DFT results

Within PBE, WMo3N4 [P-6m2] is found to have a density of states within about 0.2 eV of the Fermi energy of 0.355 states/eV per atom.

Within RPBE, niobium disulfide (NbS2) [I4_1/amd] is found to have a density of states within about 0.2 eV of the Fermi energy of 0.367 states/eV per atom.

A (001)-oriented surface of Co1 Ge1 Ni1 Si1 [P2_1] (4.5 Å thick film) was studied in PBE, where its density of states within about 0.2 eV of the Fermi energy equals 0.730 states/eV per atom.

Within PBEsol, As2 Hf3 S3 [P-62m] is found to have a density of states within about 0.2 eV of the Fermi energy of 0.165 states/eV per atom.

A (11-20)-oriented surface of Ag1 Al1 [P-6m2] (7.3 Å thick film) was studied in PBEsol, where its density of states within about 0.2 eV of the Fermi energy equals 0.305 states/eV per atom.

ordered W0.5Mo0.5Si2 [Cmmm] was studied in PBE (remark: doubtful), where its density of states within about 0.2 eV of the Fermi energy equals 0.089 states/eV per atom.

A (11-20)-oriented surface of As1 Ga1 In1 Sb1 [R3m] (6.4 Å thick film) was studied in LDA (remark: doubtful), where its density of states within about 0.2 eV of the Fermi energy equals 0.096 states/eV per atom.

Within LDA, the (11-20) surface of TiMoN2 [P-6m2] (7.1 Å film) is found to have a density of states within about 0.2 eV of the Fermi energy of 0.779 states/eV per atom.